DFT results

Task: estimate the r2SCAN with spin–orbit coupling result for gamma-Mg2GeO4.
Answer: VB spin splitting 0.00 meV, linear spin-splitting coefficient for holes 0.00 eV Å, energy separation of the spin-split conduction bands 0.00 meV and coefficient α of the linear-in-k spin splitting in the conduction band 0.00 eV Å

Q: What does r2SCAN with spin–orbit coupling give for AlSc3Na4S8 (#166)?
A: The VB spin splitting is 0.00 meV, the linear spin-splitting coefficient for holes is 0.00 eV Å, the energy separation of the spin-split conduction bands is 0.00 meV and the coefficient α of the linear-in-k spin splitting in the conduction band is 0.00 eV Å.

Task: estimate the r2SCAN with spin–orbit coupling result for TlFrCl3 (#225).
Answer: VB spin splitting 0.00 meV, linear spin-splitting coefficient for holes 0.00 eV Å, energy separation of the spin-split conduction bands 0.00 meV and coefficient α of the linear-in-k spin splitting in the conduction band 0.00 eV Å

Q: What does r2SCAN with spin–orbit coupling give for LiPoO2Br (#11)?
A: The VB spin splitting is 0.00 meV, the linear spin-splitting coefficient for holes is 0.00 eV Å, the energy separation of the spin-split conduction bands is 0.00 meV and the coefficient α of the linear-in-k spin splitting in the conduction band is 0.00 eV Å.

Task: estimate the r2SCAN with spin–orbit coupling result for Rh2CoRb3S6 (#12).
Answer: VB spin splitting 0.00 meV, linear spin-splitting coefficient for holes 0.00 eV Å, energy separation of the spin-split conduction bands 0.00 meV and coefficient α of the linear-in-k spin splitting in the conduction band 0.00 eV Å

Q: What does r2SCAN with spin–orbit coupling give for InRbFr2F6 (#225)?
A: The VB spin splitting is 0.00 meV, the linear spin-splitting coefficient for holes is 0.00 eV Å, the energy separation of the spin-split conduction bands is 0.00 meV and the coefficient α of the linear-in-k spin splitting in the conduction band is 0.00 eV Å.

Q: What does r2SCAN with spin–orbit coupling give for AsS2 (P-1)?
A: The VB spin splitting is 0.00 meV, the linear spin-splitting coefficient for holes is 0.00 eV Å, the energy separation of the spin-split conduction bands is 0.00 meV and the coefficient α of the linear-in-k spin splitting in the conduction band is 0.00 eV Å.

Q: What does r2SCAN with spin–orbit coupling give for InTlCs2Cl4 (#10)?
A: The VB spin splitting is 0.00 meV, the linear spin-splitting coefficient for holes is 0.00 eV Å, the energy separation of the spin-split conduction bands is 0.00 meV and the coefficient α of the linear-in-k spin splitting in the conduction band is 0.00 eV Å.

Q: What does r2SCAN with spin–orbit coupling give for ScLa2K3S6 (#12)?
A: The VB spin splitting is 0.00 meV, the linear spin-splitting coefficient for holes is 0.00 eV Å, the energy separation of the spin-split conduction bands is 0.00 meV and the coefficient α of the linear-in-k spin splitting in the conduction band is 0.00 eV Å.

Task: estimate the r2SCAN with spin–orbit coupling result for V2TiBaO8 (#164).
Answer: VB spin splitting 0.00 meV, linear spin-splitting coefficient for holes 0.00 eV Å, energy separation of the spin-split conduction bands 0.00 meV and coefficient α of the linear-in-k spin splitting in the conduction band 0.00 eV Å

Task: estimate the r2SCAN with spin–orbit coupling result for Ca4GeI4 (#12).
Answer: VB spin splitting 0.00 meV, linear spin-splitting coefficient for holes 0.00 eV Å, energy separation of the spin-split conduction bands 0.00 meV and coefficient α of the linear-in-k spin splitting in the conduction band 0.00 eV Å

Q: What does r2SCAN with spin–orbit coupling give for Y2CaGe4O12 (#67)?
A: The VB spin splitting is 0.00 meV, the linear spin-splitting coefficient for holes is 0.00 eV Å, the energy separation of the spin-split conduction bands is 0.00 meV and the coefficient α of the linear-in-k spin splitting in the conduction band is 0.00 eV Å.

Task: estimate the r2SCAN with spin–orbit coupling result for ordered Rb2AgSb0.5P0.5 (#38).
Answer: VB spin splitting 3 meV, energy separation of the spin-split conduction bands 0.00 meV and coefficient α of the linear-in-k spin splitting in the conduction band 0.13 eV Å

Task: estimate the r2SCAN with spin–orbit coupling result for Ta2Ac3O2N5 (#139).
Answer: VB spin splitting 0.00 meV, linear spin-splitting coefficient for holes 0.00 eV Å, energy separation of the spin-split conduction bands 0.00 meV and coefficient α of the linear-in-k spin splitting in the conduction band 0.00 eV Å

Q: What does r2SCAN with spin–orbit coupling give for LiSGaF (GaSrLiF6) (#163)?
A: The VB spin splitting is 0.00 meV, the linear spin-splitting coefficient for holes is 0.00 eV Å, the energy separation of the spin-split conduction bands is 0.00 meV and the coefficient α of the linear-in-k spin splitting in the conduction band is 0.00 eV Å.

Q: What does r2SCAN with spin–orbit coupling give for Sr3AsN (#62)?
A: The VB spin splitting is 0.00 meV, the linear spin-splitting coefficient for holes is 0.00 eV Å, the energy separation of the spin-split conduction bands is 0.00 meV and the coefficient α of the linear-in-k spin splitting in the conduction band is 0.00 eV Å.